Computed values

With LDA+U, we obtain for Ni2As2O7 [C2/m] (at 15 GPa) a maximum local spin moment of 1.765 Bohr magnetons.